- the reaction SiI4* → SiI3* + I* on Si-terminated tetragonal MoSi2(112): optB88-vdW//rev-vdW-DF2 (remark: the same calculation in rev-vdW-DF2 missed its lab check; the saddle is mainly another motion than the bond's breaking) transition-state level on the energy profile, with the gas-phase reactant as zero -1.56 eV
- gaseous MoHF4, name: tetrafluorohydridomolybdenum: PBE0-D3(BJ)//ωB97X-D3(BJ) (remark: not checked against measurements; lacks the spin-orbit correction) adiabatic IE with rearrangement upon ionization 9.31 eV
- one Y atom on free-standing pristine hexagonal bilayer SiO2, where it lands, in a periodic sheet of 84 atoms: r2SCAN+rVV10 highest occupied level relative to vacuum on the atom side -2.48 eV, energy of the lowest unoccupied state referenced to the atom-side vacuum level -2.39 eV
- CH3O adsorbed on Al/Rh-terminated RhAl(110), cell cross-section 1.01 nm^2: r2SCAN+rVV10//rev-vdW-DF2 (remark: not checked against measurements) mean formation energy per adsorbate at 1.0 per nm², referenced to CH4(g), H2O(g) and H2(g) 0.30 eV, mean formation energy per adsorbate at 2.0 per nm², referenced to CH4(g), H2O(g) and H2(g) 0.27 eV, mean formation energy per adsorbate at 4.0 per nm², referenced to CH4(g), H2O(g) and H2(g) 0.26 eV, mean formation energy per adsorbate at 5.9 per nm², referenced to CH4(g), H2O(g) and H2(g) 0.34 eV, mean formation energy per adsorbate at 6.9 per nm², referenced to CH4(g), H2O(g) and H2(g) 0.39 eV
- MgO [Fm-3m], Al on Mg's site, charge +1, no free-carrier scattering, 1e20 defects/cm³: r2SCAN + T-matrix and Boltzmann transport (remark: this method missed its lab check on dopants that give free carriers; the defect's scattering is probably a little low) lattice thermal conductivity suppression (1 − κ_L/κ_L,0) at room temperature 7.2 %, defect contribution to the thermal resistivity at room temperature 1.4 m K/kW
- the reaction PtCl(CO)* → PtCl* + CO* on Si-terminated PtSi(011) (axes b < a < c): r2SCAN+rVV10//rev-vdW-DF2 (remark: this method puts whole depositions too far uphill) ΔE_rxn (species adsorbed separately) 1.14 eV
- a-InGaZnO (In:Ga:Zn = 3:1:1), metal with a share of the trapped electrons at an O vacancy (charge 0): HSE06 on r2SCAN geometries (remark: such values missed their lab check, which had only other elements; a learned potential made the glass; some sites may ionize in a larger cell; some sites include a lasting rearrangement of the glass) average absolute ¹¹⁵In quadrupole coupling constant C_Q over 20 sites occupied by In 241 MHz, ¹¹⁵In quadrupole coupling e²qQ/h (C_Q), smallest magnitude among 20 sites occupied by In 135 MHz, magnitude of the ¹¹⁵In NQCC C_Q, highest of 20 In-occupied sites 461 MHz, 1σ width of the distribution of indium-115 quadrupolar coupling (C_Q) magnitudes over 20 In sites 88 MHz, ¹¹⁵In C_Q magnitude (mean of the 15 sites with 4 O neighbors) 235 MHz, ¹¹⁵In C_Q magnitude (mean of the 3 sites with 5 O neighbors) 174 MHz
- cleavage of the Si–O bond by H3PO4 in water for the Si(OSiH3)2(OH)-OSiH3 cluster model of SiO2, associative attack at 1 molar etchant, with 3 more water molecules included explicitly: r2SCAN-D4/SMD//B3LYP-D4 (remark: this method missed its lab check; in ωB97M-V/SMD it lies below a neighboring minimum, so is no barrier from that side) G(TS1) − ΣG(isolated reactants) at 25 °C (Si–O bond formation and 2 H transfers) 64.6 kJ/mol